Calculated properties

r2SCAN+rVV10 predicts that a free-standing (101) film of 8 cation layers cut from tetragonal (P42/nmc) HfO2 (indexed on a 3.6 × 3.6 × 5.2 Å cell, bare) (remark: not checked against measurements) has a d_1,2 (cation layers numbered from the surface, mean of both surfaces) of 2.876 Å, a d_2,3 (cation layers numbered from the surface, mean of both surfaces) of 2.925 Å, a d_3,4 (cation layers numbered from the surface, mean of both surfaces) of 2.928 Å and a d_4,5 (cation layers numbered from the surface, mean of both surfaces) of 2.929 Å.